First-principles data

Q: What does HSE06-D3(BJ)//r2SCAN+rVV10 give for the etch step (*Si)2(*SiF)SiF + H2O(g) → (*Si)2SiF(OH) + *SiHF (H2O breaking the Si-Si dimer bond) on Si(100)-2×1 with the dangling bond of every dimer atom saturated by one F (1.18 nm² cell) (remark: r2SCAN+rVV10 missed its lab check on barriers)?
A: The activation barrier (from the adsorbed state) is 1.20 eV.

Q: What does r2SCAN+rVV10 give for rocksalt-structured AlN with 12.5% of its cation sites taken by Mg and 12.5% by Zr (stress-free, one quasi-random Al36Mg6Zr6N48 cell) (remark: this method missed its lab check)?
A: The energy relative to the wurtzite phase is 157.0 meV per formula unit.

Task: estimate the HSE06 on r2SCAN+rVV10 geometries result for a freestanding (011)-oriented Hf₀.₅Zr₀.₅O₂ thin film 8 cation layers thick, cut from the ferroelectric orthorhombic Pca2_1 phase (polar axis c, Hf and Zr in alternate planes, with 2 × (F⁻ added on the positive face and O replaced by F on the negative face) per 37 Å² cell) (remark: not checked against measurements).
Answer: energy of the crystal that it was cut from relative to the bulk monoclinic (P21/c) phase 66.5 meV per cation

Task: estimate the DD-PBE0 on HSE06 geometries result for a vacancy on the O sublattice complexed with Ca at the Hf position in monoclinic HfO₂ (charge -1, spin 1/2, on the O site with 3 Hf at a mean 2.08 Å, about C1 symmetry, nucleus: O with 3 Hf at 2.06 to 2.11 Å, 2.11 Å from the atom with the most spin).
Answer: isotropic ¹⁷O hyperfine coupling a -6.45 MHz, axial ¹⁷O hyperfine coupling b (A∥ = a + 2b) -3.40 MHz and net spin on the atom (in its Voronoi cell) 0.054 electrons

Task: estimate the HSE06 result for a near-interface Si vacancy at nitrided SiO₂ on the polar faces of 4H-SiC (6.4 Å into the 4H-SiC from interface 2, the C face, (000-1), of 4H-SiC against nitrided SiO2, at a site bonded to 4 C) (remark: one site in one model; the defect moves or rebonds away from this site).
Answer: net spin moment (charge state 0) 2 μB, shortest distance across the vacancy, C-C (charge state 0) 1.56 Å and largest Hirshfeld spin of one atom, on C (charge state 0) 0.48 μB

Q: What does HSE06 give for In_Hf defect near the interface between amorphous HfO₂ and the amorphous In₃GaZn₂O₈ beneath it (1.2 Å into the amorphous HfO2 from interface 2, at a site bonded to 6 O) (remark: one site in one model; involves a charge at which the stack's own anions bond to each other; this method missed its lab check)?
A: The transition level above valence band of amorphous In3GaZn2O8 (+1/-1) is 1.28 eV, the transition level below conduction band of amorphous In3GaZn2O8 (+1/-1) is 0.98 eV, the transition level above valence band of amorphous HfO2 (+1/-1) is 1.23 eV and the transition level below conduction band of amorphous HfO2 (+1/-1) is 4.32 eV.

Task: estimate the RPBE//rev-vdW-DF2 result for cyclo[CH(SiH₃)CHCHCHCH] on ZrSi₂(021), Si-terminated, axes c < a < b (remark: the same calculation in rev-vdW-DF2 missed its lab check).
Answer: adsorption energy (negative if bound) -0.01 eV and formation energy (against SiH4(g), CH4(g) and H2(g)) 6.66 eV

Task: estimate the r2SCAN+rVV10//rev-vdW-DF2 result for AlCl2I adsorbed on Al/Cu-terminated θ-CuAl2(101) (remark: the same calculation in rev-vdW-DF2 missed its lab check).
Answer: adsorption energy (negative if bound) -1.91 eV and formation energy (against Al(s), HCl(g), HI(g) and H2(g)) -4.93 eV

Q: What does r2SCAN give for Y migration by the vacancy mechanism in Mo3Si [Pm-3n] (on Mo's site, paired with a vacancy of Mo, rich limits set by the pure elements or spontaneous vacancies, ignoring other compounds) (remark: this method missed its lab check; diffusion in real samples may be far faster)?
A: The activation energy of diffusion with equilibrium vacancies (Mo-rich) is 4.97 eV and the activation energy of diffusion with equilibrium vacancies (Si-rich) is 4.52 eV.

Q: What does r2SCAN on HSE06 geometries give for Y at the La position complexed with N at the O position in hexagonal La₂O₃ (charge 0, spin 1/2, on the O site with 6 La at a mean 2.73 Å, about Cs symmetry, nucleus: O with 4 La at 2.37 to 2.45 Å, 3.16 Å from the atom with the most spin) (remark: in a test radical the isotropic part was over 25% off the all-electron value)?
A: The isotropic ¹⁷O hyperfine coupling a is -1.87 MHz and the axial ¹⁷O hyperfine coupling b (A∥ = a + 2b) is -1.87 MHz.

Q: What does ωB97X-D3(BJ) give for the initial complex formed between Mo(CH₃O)Cl₃ and CH₃OH in the gas phase before protolytic cleavage to Mo(CH₃O)₂Cl₂ and HCl (triplet)?
A: The Mo-Cl distance (bond that the reaction breaks) is 2.28 Å, the Mo-Cl Mayer bond order (bond that the reaction breaks) is 0.98, the H-O distance (bond that the reaction breaks) is 0.97 Å, the H-O Mayer bond order (bond that the reaction breaks) is 0.94, the Mo-O distance (bond that the reaction forms) is 2.24 Å and the Mo-O Mayer bond order (bond that the reaction forms) is 0.31.

Q: What does optB86b-vdW on r2SCAN geometries give for vacancy-assisted Na migration in RhSi [Pnma] (on Si's site, paired with a vacancy of Si, axes b < a < c) (remark: not checked against measurements; the host rearranges differently round the pair and the lone vacancy)?
A: The solute-vacancy binding energy (positive if they attract) is 0.55 eV.

Q: What does rev-vdW-DF2 give for HCl adsorbed on Si-terminated PtSi(011) (axes b < a < c) precovered with 10.1 F per nm² (1.58 nm² cell) (remark: the surface itself rearranges; the layer rearranges into a lower form than its reference; an adsorbed state may be short-lived; the layer has a lower arrangement that the search missed; may include a further rebuilding of the surface)?
A: The net Bader charge on the adsorbate is 0.01 e, the work function change on adsorption is 0.12 eV and the highest harmonic wavenumber of the adsorbate is 2841 cm-1.

Task: estimate the LAK on r2SCAN geometries result for an O atom (bonded to 4 In; 2.88 Å from the defect) at an O vacancy holding one H (charge -1; as H on metal; the missing O was bonded to 3 In; nearest metals In at 2.0 Å, In at 2.1 Å, In at 2.3 Å, In at 3.1 Å and In at 3.3 Å) in amorphous oxide with a metal composition of In:Ga:Zn = 4:1:1 (remark: such values missed their lab check; a learned potential made the glass; metals trap two of the electrons, and in HSE06 such forms are almost never as stable as charge +1; includes a lasting rearrangement of the glass).
Answer: quadrupole coupling C_Q of ¹⁷O 1.61 MHz

Q: What does RPBE//rev-vdW-DF2 give for Ni(CH₂CHCH₂)₂* dissociation to Ni(CH₂CHCH₂)(CH₂CHCH)* and H* on the Al/Ni-terminated NiAl(110) surface at a preadsorbed C₂H₅ coverage of 5.3 nm⁻² (0.94 nm² cell) (remark: the layer has a lower arrangement that the search missed; the layer rearranges into a higher form than its reference, and a lower one may exist)?
A: The energy of the transition state relative to the gas-phase reactant is 3.89 eV.

Q: What does r2SCAN+rVV10 with HSE06 band edges give for a B interstitial in rocksalt PbSe [Fm3̄m] (remark: a lower state may be missing; spin-orbit coupling matters here, and is left out; this method missed its lab check)?
A: The transition level above valence band (+3/+1) is 0.58 eV and the transition level below conduction band (+3/+1) is 0.14 eV.